Calculated properties

Q: What does r2SCAN+rVV10 give for (2,4-dimethylpentadienyl)(ethylcyclopentadienyl)ruthenium adsorbed on a full inhibitor layer of trimethoxy(propyl)silane (bound by Si(nPr)(OMe)3 → SiC5H13O2* + CH3O*; 1.7 per nm²) on bare TiN(100) (1.78 nm² cell) (remark: its electronic state is in doubt)?
A: The shortest distance from the molecule's Ru to an inhibitor's H is 3.11 angstrom, the height of the precursor Ru atom above the topmost heavy atom of the undisturbed layer is 2.4 angstrom and the net Bader charge of the adsorbed molecule is 0.02 e.

Task: estimate the r2SCAN+rVV10 result for bis(cyclopentadienyl)ruthenium adsorbed on a full inhibitor layer of acetic acid (bound by AcOH + NH2* → C2H3O2* + NH3; 4.3 per nm²), less one molecule per cell, on amorphous Si3N4 with 4.3 NH2 and 4.3 NH per nm² (1.16 nm² cell) (remark: one patch of a glass that a learned potential made; the slab has a lower form).
Answer: shortest distance from the molecule's Ru to an inhibitor's H 2.91 angstrom, height of the precursor Ru atom above the topmost heavy atom of the undisturbed layer 0.8 angstrom and net Bader charge of the adsorbed molecule 0.05 e